Relaxed structures from a DFT study of the aqueous equilibrium [TiO(H2PO4)2(H2O)3] ⇌ [Ti(H2PO4)2(OH)3(H2O)]⁻ + H⁺; ligand, in any protonation state: phosphate

They can include metastable forms and fragments. Learned potentials proposed many of the starting structures.

A dissolved species (7 H, 11 O, 2 P and 1 Ti atoms, charge -1, singlet), relaxed in B3LYP-D4 in a continuum of water:
21
pbc="F F F"
Ti -0.514 0.372 1.104
O 0.303 0.054 -2.605
P 0.598 0.813 -1.347
O 1.131 -0.067 -0.177
O -0.613 1.466 -0.638
O 1.626 1.999 -1.637
O -1.816 -3.636 -0.207
P -1.037 -2.419 -0.523
O -1.397 -1.159 0.303
O 0.52 -2.671 -0.301
O -1.216 -2.039 -2.052
O 0.671 2.099 1.751
O 0.286 -0.484 2.491
O -2 1.139 1.798
H 2.245 1.828 -2.367
H 1.011 -1.805 -0.277
H -0.661 -1.248 -2.344
H 0.671 2.858 1.144
H 1.604 1.914 1.946
H 1.215 -0.748 2.581
H -2.627 1.733 1.357

A dissolved species (7 H, 11 O, 2 P and 1 Ti atoms, charge -1, singlet), relaxed in B3LYP-D4 in a continuum of water:
21
pbc="F F F"
Ti -0.722 -0.472 0.361
O -0.451 -1.927 -0.899
P -0.189 -1.038 -2.188
O -0.967 -1.437 -3.385
O -0.507 0.332 -1.517
O 1.357 -1.079 -2.519
O 1.703 2.074 0.63
P 2.239 0.672 0.479
O 1.064 -0.328 0.859
O 2.834 0.267 -0.84
O 3.38 0.388 1.573
O -2.795 -0.19 -0.162
O -0.849 1.573 0.884
O -1.394 -1.356 1.775
H 1.946 -0.576 -1.86
H 3.171 0.729 2.459
H -2.995 0.505 -0.811
H -3.454 -0.115 0.546
H 0.09 1.951 0.851
H -1.2 1.756 1.771
H -2.262 -1.729 1.993

A dissolved species (9 H, 12 O, 2 P and 1 Ti atoms, charge -1, singlet), relaxed in B3LYP-D4 in a continuum of water:
24
pbc="F F F"
Ti -0.69 -0.127 0.648
O 0.027 1.63 0.757
P 1.373 2.434 0.621
O 2.118 1.964 -0.61
O 2.145 1.831 1.938
O 1.159 3.901 0.784
O -3.248 -0.133 -3.012
P -2.101 -0.582 -2.198
O -1.842 0.18 -0.872
O -0.753 -0.468 -3.033
O -2.266 -2.109 -1.785
O 0.945 -0.32 -0.962
O 0.918 -0.583 1.992
O -0.777 -1.987 0.419
O -1.931 0.084 1.957
H 3.097 2.029 1.961
H 0.036 -0.441 -2.425
H -1.735 -2.3 -0.957
H 1.538 -1.078 -0.843
H 1.518 0.514 -0.937
H 1.443 -1.385 1.84
H 1.553 0.165 2.112
H -0.007 -2.576 0.381
H -2.519 -0.641 2.225

A dissolved species (9 H, 12 O, 2 P and 1 Ti atoms, charge -1, singlet), relaxed in B3LYP-D4 in a continuum of water:
24
pbc="F F F"
Ti 0.871 -1.163 -0.928
O 1.275 -0.764 1.059
P 0.577 0.185 2.016
O 1.394 0.102 3.372
O 0.441 1.6 1.525
O -0.839 -0.43 2.421
O -1.005 -0.364 -0.361
P -1.886 0.744 -0.939
O -1.794 0.942 -2.412
O -3.414 0.412 -0.602
O -1.574 2.069 -0.123
O 2.659 -1.528 -1.274
O 1.505 1.008 -1.005
O 0.309 -0.937 -2.665
O 0.349 -2.895 -0.597
H -1.345 -0.62 1.601
H 3.248 -0.792 -1.501
H -0.832 1.957 0.546
H 1.141 1.517 -1.746
H 1.169 0.782 4.03
H 1.243 1.487 -0.188
H -0.446 -0.331 -2.83
H -3.612 0.328 0.347
H 0.567 -3.309 0.254

A dissolved species (9 H, 12 O, 2 P and 1 Ti atoms, charge -1, singlet), relaxed in B3LYP-D4 in a continuum of water:
24
pbc="F F F"
Ti 0.774 -0.919 -0.773
O 1.021 0.125 1.002
P 0.291 0.108 2.338
O 1.36 0.157 3.527
O -0.721 1.202 2.526
O -0.331 -1.326 2.538
O -1.081 -0.087 -0.755
P -1.781 1.27 -0.813
O -0.92 2.344 -1.41
O -3.161 1.113 -1.603
O -2.359 1.631 0.603
O 2.553 -1.359 -0.756
O 1.37 1.049 -1.576
O 0.496 -1.561 -2.478
O 0.07 -2.381 0.245
H -0.219 -1.884 1.685
H 3.187 -1.031 -0.099
H -1.71 1.477 1.38
H 1.7 0.992 -2.486
H 1.689 1.049 3.731
H 0.581 1.664 -1.602
H -0.363 -1.503 -2.922
H -3.058 1.054 -2.568
H 0.613 -3.184 0.267

A dissolved species (7 H, 11 O, 2 P and 1 Ti atoms, charge -1, singlet), relaxed in B3LYP-D4 in a continuum of water:
21
pbc="F F F"
Ti -0.769 -0.508 -0.231
O 2.857 0.835 0.339
P 2.101 -0.204 1.09
O 1.058 -0.968 0.246
O 3.156 -1.247 1.652
O 1.322 0.354 2.345
O -0.158 -0.075 -2.11
P 0.075 1.458 -1.876
O -0.435 1.513 -0.401
O 1.639 1.755 -1.859
O -0.56 2.365 -2.866
O -1.402 -2.164 -0.528
O -2.772 0.123 -0.795
O -1.132 -0.106 1.597
H -1.553 -0.822 2.101
H 0.319 0.239 2.231
H 2.125 1.397 -1.059
H -3.017 1.025 -0.529
H 2.784 -1.956 2.206
H -2.132 -2.561 -1.028
H -3.507 -0.452 -0.525

A dissolved species (7 H, 11 O, 2 P and 1 Ti atoms, charge -1, singlet), relaxed in B3LYP-D4 in a continuum of water:
21
pbc="F F F"
Ti -0.161 -0.667 1.11
O -0.969 1.182 0.145
P -1.886 0.384 -0.765
O -1.735 -1.056 -0.271
O -3.4 0.844 -0.759
O -1.548 0.591 -2.276
O 1.014 -0.807 -0.567
P 1.782 0.21 -1.406
O 2.383 1.271 -0.4
O 1.005 0.84 -2.521
O 3.033 -0.501 -2.093
O 0.178 -2.413 1.53
O -1.284 -0.319 2.518
O 1.297 0.385 1.759
H 2.053 1.064 0.544
H -3.881 0.642 0.063
H -1.715 0.536 2.669
H 1.111 0.962 2.515
H 3.658 -0.913 -1.471
H -0.392 -2.934 2.119
H -0.542 0.696 -2.442

A dissolved species (5 H, 10 O, 2 P and 1 Ti atoms, charge -1, singlet), relaxed in B3LYP-D4 in a continuum of water:
18
pbc="F F F"
Ti 0.247 0.207 -0.21
O -3.265 -0.323 -1.614
P -2.018 0.469 -1.564
O -0.673 -0.302 -1.852
O -1.581 1.074 -0.195
O -2.149 1.647 -2.635
O -0.41 -1.288 1.01
P 0.794 -2.234 0.725
O 0.505 -3.601 0.238
O 1.671 -2.376 2.055
O 1.56 -1.271 -0.256
O 1.401 1.446 -0.826
O 0.542 1.115 1.675
H -1.375 2.236 -2.689
H 1.899 -1.532 2.482
H 2.235 1.789 -0.469
H -0.056 0.865 2.399
H 0.672 2.076 1.724

A dissolved species with 12 outer waters (31 H, 23 O, 2 P and 1 Ti atoms, charge -1, singlet), relaxed in B3LYP-D4 in a continuum of water:
57
pbc="F F F"
Ti -1.086 0.564 0.516
O 0.387 -0.661 -2.866
P 0.6 0.31 -1.729
O 0.895 -0.349 -0.366
O -0.698 1.117 -1.402
O 1.777 1.312 -2.042
O -2.374 -3.61 -0.212
P -1.487 -2.503 -0.662
O -1.865 -1.108 -0.139
O 0.012 -2.782 -0.21
O -1.468 -2.441 -2.242
O 0.076 2.288 0.902
O -0.568 -0.046 2.131
O -2.602 1.452 0.833
H 1.626 1.909 -2.874
H 0.546 -1.927 -0.228
H -0.793 -1.776 -2.592
H 0.353 2.822 0.142
H 0.839 2.26 1.556
H 0.218 -0.586 2.45
H -2.697 2.087 1.605
O 1.236 2.747 -4.086
H 0.944 2.017 -4.686
H 0.397 3.133 -3.733
O -1.104 3.459 -2.788
H -1.008 4.205 -2.177
H -1.029 2.655 -2.223
O 3.048 0.004 1.237
H 2.258 -0.13 0.656
H 3.715 0.358 0.608
O -2.269 -4.065 2.533
H -2.636 -4.942 2.725
H -2.38 -3.949 1.561
O 0.391 0.463 -5.375
H 0.393 -0.026 -4.516
H 1.061 0.022 -5.919
O 0.519 -3.938 2.321
H -0.43 -4.029 2.568
H 0.458 -3.668 1.382
O -2.687 3.091 2.942
H -2.491 4.001 2.672
H -1.872 2.777 3.411
O 1.431 -1.466 3.104
H 2.199 -1.233 2.551
H 1.181 -2.393 2.862
O 2.055 2.106 2.617
H 2.514 1.337 2.18
H 2.679 2.846 2.566
O -0.515 1.873 4.111
H 0.364 2.218 3.869
H -0.619 1.124 3.478
O -4.367 -4.62 -1.839
H -4.113 -4.383 -2.743
H -3.65 -4.245 -1.278
O 4.392 1.099 -0.955
H 3.515 1.217 -1.377
H 4.731 1.999 -0.832

A dissolved species with 12 outer waters (31 H, 23 O, 2 P and 1 Ti atoms, charge -1, singlet), relaxed in B3LYP-D4 in a continuum of water:
57
pbc="F F F"
Ti -0.073 0.323 0.097
O 0.233 -0.108 -3.687
P 0.667 0.731 -2.522
O 1.381 -0.062 -1.373
O -0.515 1.307 -1.691
O 1.63 1.866 -3.028
O -1.127 -3.861 -0.901
P -0.524 -2.577 -1.354
O -0.812 -1.381 -0.421
O 1.053 -2.722 -1.45
O -1.053 -2.214 -2.792
O 0.943 2.174 0.477
O 0.886 -0.308 1.525
O -1.599 0.993 0.849
H 2.269 2.217 -2.313
H 1.474 -1.823 -1.476
H -0.604 -1.404 -3.212
H 0.391 2.973 0.215
H 1.167 2.274 1.439
H 1.27 0.274 2.212
H -2.131 1.737 0.462
O 4.105 -0.054 -1.002
H 4.297 -0.735 -0.317
H 3.141 -0.142 -1.164
O 1.36 1.953 3.104
H 0.421 1.978 3.424
H 1.892 2.473 3.724
O 3.214 2.603 -1.093
H 2.502 2.532 -0.419
H 3.732 1.776 -0.965
O -0.542 4.218 -0.292
H -1.462 3.866 -0.338
H -0.579 4.952 0.339
O 2.074 -2.769 1.892
H 1.477 -3.501 1.613
H 1.573 -1.936 1.736
O -3.896 -0.591 -0.047
H -3.096 -0.247 0.395
H -3.799 -1.572 -0.042
O -3.706 -3.378 0.008
H -4.323 -3.774 -0.626
H -2.811 -3.627 -0.322
O -3.004 2.971 -0.379
H -3.246 2.379 -1.137
H -3.835 3.294 -0.001
O -3.213 0.996 -2.251
H -3.501 0.328 -1.587
H -2.233 1.002 -2.174
O -1.305 1.712 3.512
H -1.829 2.518 3.641
H -1.467 1.45 2.574
O 4.495 -2.151 0.798
H 5.051 -1.961 1.568
H 3.62 -2.425 1.177
O 0.383 -4.885 1.19
H -0.213 -4.573 0.47
H -0.206 -5.09 1.932

A dissolved species with 12 outer waters (33 H, 24 O, 2 P and 1 Ti atoms, charge -1, singlet), relaxed in B3LYP-D4 in a continuum of water:
60
pbc="F F F"
Ti 0.181 -0.995 -0.861
O 0.149 -0.009 1.029
P -0.976 0.142 2.048
O -0.348 0.024 3.503
O -1.795 1.401 1.944
O -1.9 -1.134 1.946
O -1.437 0.117 -1.141
P -1.98 1.503 -1.472
O -0.913 2.536 -1.694
O -2.925 1.358 -2.726
O -2.975 1.922 -0.31
O 1.841 -1.642 -0.516
O 1.174 0.808 -1.436
O 0.044 -1.616 -2.617
O -0.862 -2.378 -0.013
H -1.559 -1.75 1.19
H 2.673 -1.138 -0.305
H -2.546 1.789 0.602
H 1.992 0.794 -1.996
H 0.254 0.801 3.752
H 0.589 1.553 -1.699
H -0.805 -1.457 -3.079
H -2.91 0.418 -3.108
H -0.3 -3.06 0.421
O 3.46 0.483 -2.794
H 3.143 -0.289 -3.337
H 3.775 1.148 -3.423
O 0.788 3.777 0.196
H 1.386 3.055 0.492
H 0.161 3.347 -0.425
O 2.31 1.647 1.321
H 1.549 1.034 1.181
H 2.265 1.845 2.275
O 2.312 -1.59 -4.096
H 1.464 -1.644 -3.581
H 2.748 -2.444 -3.956
O -4.369 -0.628 0.496
H -4.162 0.251 0.131
H -3.634 -0.789 1.121
O -2.686 -1.119 -3.533
H -2.995 -1.676 -2.762
H -3.154 -1.449 -4.315
O 1.193 2.099 3.945
H 0.619 2.819 3.562
H 1.391 2.36 4.857
O 4.015 -0.089 -0.072
H 3.994 0.229 -0.999
H 3.543 0.6 0.448
O 0.987 -2.489 3.785
H 1.86 -2.33 4.174
H 0.571 -1.604 3.731
O 1.209 -3.75 1.299
H 1.662 -3.095 0.73
H 1.141 -3.303 2.175
O -3.333 -2.513 -1.323
H -2.449 -2.603 -0.898
H -3.792 -1.862 -0.743
O -0.51 3.739 2.645
H -1.078 2.958 2.451
H -0.052 3.885 1.781

A dissolved species with 12 outer waters (33 H, 24 O, 2 P and 1 Ti atoms, charge -1, singlet), relaxed in B3LYP-D4 in a continuum of water:
60
pbc="F F F"
Ti 0.55 -1.138 -0.48
O 0.9 -0.017 1.249
P 0.267 0.023 2.643
O 1.372 0.282 3.726
O -0.856 1.024 2.78
O -0.231 -1.44 2.974
O -1.094 -0.036 -0.616
P -1.568 1.421 -0.56
O -0.436 2.395 -0.752
O -2.724 1.613 -1.603
O -2.331 1.655 0.804
O 2.276 -1.786 -0.411
O 1.463 0.663 -1.439
O 0.163 -1.929 -2.136
O -0.29 -2.459 0.592
H -0.312 -1.977 2.116
H 3.036 -1.27 -0.1
H -1.749 1.422 1.619
H 1.365 0.584 -2.415
H 1.634 1.269 3.878
H 0.885 1.439 -1.2
H -0.796 -2.047 -2.355
H -2.554 1.126 -2.495
H 0.193 -3.319 0.563
O -0.482 3.684 3.422
H -0.707 2.74 3.258
H -0.169 3.993 2.536
O 1.589 -4.52 0.239
H 1.358 -4.69 -0.705
H 2.129 -3.708 0.176
O 2.008 2.733 4.114
H 1.131 3.178 3.997
H 2.52 3.022 3.32
O 0.53 0.048 -3.974
H 0.992 -0.141 -4.804
H 0.47 -0.812 -3.489
O 3.151 3.467 1.722
H 3.954 4 1.621
H 3.337 2.596 1.279
O -4.234 -0.446 1.175
H -3.653 0.333 1.052
H -5.056 -0.216 0.717
O 3.392 1.007 0.64
H 2.58 0.64 1.057
H 3.111 1.066 -0.292
O -3.001 -2.639 -0.032
H -2.057 -2.595 0.247
H -3.431 -1.859 0.391
O -2.521 -2.213 -2.641
H -2.802 -2.994 -3.141
H -2.799 -2.372 -1.695
O -2.284 0.292 -3.757
H -1.317 0.312 -3.937
H -2.445 -0.623 -3.423
O 0.577 4.309 0.948
H 0.219 3.61 0.354
H 1.503 4.041 1.139
O 0.892 -4.55 -2.456
H 1.666 -4.609 -3.036
H 0.684 -3.584 -2.402
